First-principles data

Compound & Space group & Functional & Lightest principal electron mass [m₀] & m*_e along the heaviest axis [m₀] & Energy of the next band above the CBM at the same k-point, relative to the CBM [eV] & Closest approach in energy of the next band to the lowest conduction band in the vicinity of the CBM [eV] & abs(E_c↑ − E_c↓) [eV] & Smallest principal effective mass of holes [m₀] \\
\hline
ZnIn2SnP4 & I-4, tetragonal & r2SCAN & 0.10 & 0.10 & 0.74 & 0.69 & 0.00 & 0.44 \\